Computed values

At the r2SCAN on HSE06 geometries level, a nearest-neighbor O<sub>C</sub>–F<sub>i</sub> pair in 4H-silicon carbide (4H polytype, charge 0, spin 1/2, on the quasi-cubic site of C, about Cs symmetry, nucleus: Si with 3 C at 1.84 to 1.85 Å and 1 F at 1.98 Å, with the most spin) shows a local spin population from Voronoi analysis of 0.314 electrons.

At the HSE level, a Ni<sub>Si</sub> center in c-silicon (charge -1, spin 1/2, about Cs symmetry, nucleus: Si with 1 Ni at 2.27 Å and 3 Si at 2.35 to 2.39 Å, 2.27 Å from the atom with the most spin, mean of 2 alike) (remark: not the lowest state that a search found; the ground state is unsure) shows a local spin population from Voronoi analysis of 0.090 electrons, a s-orbital spin population in the atom's PAW sphere of 0.011 electrons and a p contribution to the site's PAW-sphere spin magnetisation of 0.025 electrons.

According to r2SCAN on HSE06 geometries, a nearest-neighbor F<sub>O</sub>–V<sub>O</sub> pair in HZO (Pc) (polar orthorhombic phase, Hf and Zr in alternate (001) planes, charge 0, spin 1/2, on the O site with 2 Hf and 1 Zr at a mean 2.11 Å and the O site with 2 Hf and 2 Zr at a mean 2.19 Å, about C1 symmetry, nucleus: Zr with 6 O at 2.07 to 2.25 Å, with the most spin) has a local spin population from Voronoi analysis of 0.188 electrons.

According to DD-PBE0 on HSE06 geometries, a vacancy of Ge next to a vacancy of Ge in diamond-cubic Ge (Fd-3m) (at the measured lattice, charge -2, spin 1, about C2h symmetry, nucleus: Ge with 3 Ge at 2.48 to 2.52 Å, with the most spin, mean of 4 alike) (remark: the ground state is unsure; probably depends on the cell's size) has a local spin population from Voronoi analysis of 0.123 electrons.

At the DD-PBE0 on HSE06 geometries level, a N<sub>O</sub> center in ferroelectric orthorhombic hafnia (charge 0, spin 1/2, on the O site with 3 Hf at a mean 2.10 Å, about C1 symmetry, nucleus: Hf with 6 O at 2.04 to 2.23 Å and 1 N at 2.18 Å, 2.18 Å from the atom with the most spin) (remark: the electron may be partly the host's own) shows a local spin population from Voronoi analysis of -0.005 electrons.

At the HSE level, a nearest-neighbor F<sub>O</sub>–Li<sub>Zn</sub> pair in IGZO (P2/m) (Ga and Zn ordered in rows, charge +1, spin 1/2, on the O site with 3 In and 1 Zn at a mean 2.12 Å, about Cs symmetry, nucleus: F with 1 Li at 2.08 Å and 3 In at 2.28 to 2.32 Å, part of the defect, 2.83 Å from the atom with the most spin) shows a local spin population from Voronoi analysis of 0.003 electrons and a p contribution to the site's PAW-sphere spin magnetisation of 0.003 electrons.

According to r2SCAN on HSE06 geometries, a P<sub>Si</sub> center in β-silicon nitride (charge -2, spin 1/2, about C1 symmetry, nucleus: P with 2 N at 1.73 to 1.76 Å, part of the defect and with the most spin) (remark: this charge is never the stable one) has a local spin population from Voronoi analysis of 0.562 electrons.

At the PBEsol on HSE06 geometries level, a nearest-neighbor V<sub>O</sub>–V<sub>O</sub> pair in A-lanthana (charge +1, spin 1/2, on the O site with 6 La at a mean 2.73 Å and the O site with 4 La at a mean 2.39 Å, about Cs symmetry, nucleus: La with 6 O at 2.33 to 2.74 Å, 6.69 Å from the atom with the most spin) shows a local spin population from Voronoi analysis of 0.064 electrons.

At the r2SCAN on HSE06 geometries level, a vacancy of Si next to interstitial H in alpha-quartz SiO2 (P3221) (charge -2, spin 1/2, about C1 symmetry, nucleus: Si with 4 O at 1.58 to 1.64 Å, 3.71 Å from the atom with the most spin) shows a local spin population from Voronoi analysis of 0.007 electrons.

At the r2SCAN on HSE06 geometries level, a nearest-neighbor B<sub>Ge</sub>–V<sub>Si</sub> pair in zinc-blende SiGe (F-43m) (an ordered alloy, charge -1, spin 1, about C3v symmetry, nucleus: Si with 4 Ge at 2.40 to 2.42 Å, 2.42 Å from the atom with the most spin, mean of 6 alike) (remark: the ground state is unsure) shows a local spin population from Voronoi analysis of 0.059 electrons.

At the r2SCAN on HSE06 geometries level, a nearest-neighbor C<sub>N</sub>–V<sub>N</sub> pair in disilicon dinitride oxide (Cmc2<sub>1</sub>) (charge -1, spin 1/2, about C1 symmetry, nucleus: Si with 1 O at 1.64 Å and 2 N at 1.72 to 1.75 Å, with the most spin) shows a local spin population from Voronoi analysis of 0.419 electrons.

At the r2SCAN on HSE06 geometries level, a H<sub>i</sub> center in diamond (carbon) (charge 0, spin 1/2, about D3d symmetry, nucleus: C with 4 C at 1.52 to 1.55 Å, 2.29 Å from the atom with the most spin, mean of 6 alike) shows a local spin population from Voronoi analysis of 0.016 electrons.